{"formula": "amorphous indium zinc oxide with an atomic In:Zn ratio of 2:1", "case": "metal atom (of those within 4 Å) whose 1s level changes most at interstitial H (charge +1)", "xc": "HSE06 ΔSCF on r2SCAN geometries", "remark": "not checked against measurements; a learned potential made the glass; without the cell's charged background, about 0.2 eV higher per unit of positive charge; some sites include a lasting rearrangement of the glass", "In 3d BE shift vs. the defect-free film's In mean (average of 18 In sites) [eV]": 0.11, "minimum In 3d core-level binding-energy shift over 18 In sites (relative to the In mean in the defect-free film) [eV]": -0.24, "In 3d core-level binding energy shift relative to the In average in the defect-free film (maximum over 18 sites where the atom is In) [eV]": 0.63, "avg. ΔBE(In 3d) (11 sites bonded to 5 O, vs. mean In BE of the defect-free film) [eV]": 0.18, "avg. ΔBE(In 3d) (6 sites bonded to 6 O, vs. mean In BE of the defect-free film) [eV]": -0.01}